{"compound": "Mo₃TaS₄Te₄", "space_group": "#6", "system": "antimony substituting for tellurium (Sb(Te)) (site 3 of 4), 1 in 8", "method": "rVV10", "density of states within about 0.4 eV of the Fermi level [states/eV per atom]": 0.340}
{"compound": "kotulskite (PdTe)", "space_group": "#194", "method": "LDA", "remark": "doubtful", "density of states within about 0.4 eV of the Fermi level [states/eV per atom]": 0.460}
{"compound": "CoMn₇", "space_group": "#225", "system": "nickel substituting for cobalt (Ni(Co)), 1 in 4", "method": "PBEsol", "density of states within about 0.4 eV of the Fermi level [states/eV per atom]": 1.397, "spin polarisation near the Fermi level [%]": 0.03}
{"compound": "Ti₃C₂As", "space_group": "#194", "system": "neutral carbon vacancy (V(C)), 48-atom cell", "method": "r2SCAN", "density of states within about 0.4 eV of the Fermi level [states/eV per atom]": 0.436}
{"compound": "Rh₆MgSiAs₃", "space_group": "#187", "system": "neutral magnesium-on-arsenic antisite (Mg(As)), 33-atom cell", "method": "PBEsol", "density of states within about 0.4 eV of the Fermi level [states/eV per atom]": 0.442}
{"compound": "Al₂NiCo", "space_group": "#123", "method": "r2SCAN", "density of states within about 0.4 eV of the Fermi level [states/eV per atom]": 0.372, "spin polarisation near the Fermi level [%]": 21.21, "largest spin moment on one atom [μB]": 0.770}
{"compound": "Ag2SnSbTe4", "space_group": "P2/m", "system": "neutral Sn-on-Sb antisite, 32-atom cell", "method": "r2SCAN", "density of states within about 0.4 eV of the Fermi level [states/eV per atom]": 0.292}
{"compound": "Au₂RuY₃", "space_group": "#123", "method": "PBEsol", "density of states within about 0.4 eV of the Fermi level [states/eV per atom]": 0.628}
{"compound": "ScTi2PtN", "space_group": "I4/mcm", "system": "neutral Ti vacancy, 30-atom cell", "method": "PBEsol", "density of states within about 0.4 eV of the Fermi level [states/eV per atom]": 0.722}
{"compound": "SnIn₄Ni₁₅", "space_group": "#123", "system": "gallium substituting for indium (Ga(In)) (site 2 of 2), 12.5% Ga", "method": "r2SCAN", "density of states within about 0.4 eV of the Fermi level [states/eV per atom]": 0.718, "spin polarisation near the Fermi level [%]": -47.11, "net spin moment of the cell [μB]": 7.808, "largest spin moment on one atom [μB]": 0.415}
{"compound": "AlGa₂Hf₂", "space_group": "#43", "method": "r²SCAN+rVV10", "density of states within about 0.4 eV of the Fermi level [states/eV per atom]": 0.449}
{"compound": "Hf2TaS4Se2", "space_group": "P3m1", "system": "neutral Ta-on-Hf antisite (next to 6 S), 36-atom cell", "method": "r2SCAN", "density of states within about 0.4 eV of the Fermi level [states/eV per atom]": 0.329}
{"compound": "Rh₂MgCaGe₂", "space_group": "#12", "method": "r²SCAN-L", "density of states within about 0.4 eV of the Fermi level [states/eV per atom]": 0.466}
{"compound": "Sc4CoNi3", "space_group": "P4/mmm", "method": "MS-B86bl", "density of states within about 0.4 eV of the Fermi level [states/eV per atom]": 0.611, "spin polarisation near the Fermi level [%]": -0.03, "largest spin moment on one atom [μB]": 0.945}
{"compound": "2H-TaS₂", "method": "optB88-vdW", "density of states within about 0.4 eV of the Fermi level [states/eV per atom]": 0.645}
{"compound": "Zn₄Pt₄La₃", "space_group": "#71", "method": "LDA", "density of states within about 0.4 eV of the Fermi level [states/eV per atom]": 0.510}
{"compound": "WTaN₂", "space_group": "#156", "system": "selenium substituting for nitrogen (Se(N)) (next to 4 W), 6.25% Se", "method": "HISS", "remark": "doubtful: the cells may differ in a second way, such as a distortion that only some of them made, so their differences needn't come from the stated change", "density of states within about 0.4 eV of the Fermi level [states/eV per atom]": 0.242}
{"compound": "GaCo₃Hf₃", "space_group": "#63", "system": "tin substituting for gallium (Sn(Ga)), 1 in 6", "method": "WC", "density of states within about 0.4 eV of the Fermi level [states/eV per atom]": 0.838}
{"compound": "Ga₄ZnSr₂Ge₃", "space_group": "#115", "system": "neutral zinc-on-germanium antisite (Zn(Ge)) (5-fold site), 30-atom cell", "method": "HSE06", "density of states within about 0.4 eV of the Fermi level [states/eV per atom]": 0.268}
{"compound": "ZnMg₅", "space_group": "#155", "method": "OFR2", "remark": "doubtful", "density of states within about 0.4 eV of the Fermi level [states/eV per atom]": 0.331}
{"compound": "PtW₃", "space_group": "#223", "method": "r2SCAN", "density of states within about 0.4 eV of the Fermi level [states/eV per atom]": 0.840}
{"compound": "LaIr2B2N", "space_group": "I4/mmm", "method": "r2SCAN", "density of states within about 0.4 eV of the Fermi level [states/eV per atom]": 0.172}
{"compound": "Pt₂TaSSe₅", "space_group": "#8", "method": "r²SCAN+rVV10", "density of states within about 0.4 eV of the Fermi level [states/eV per atom]": 0.432}
{"compound": "Sn₃Ge₇Si₂", "space_group": "#5", "method": "SCAN", "density of states within about 0.4 eV of the Fermi level [states/eV per atom]": 0.060}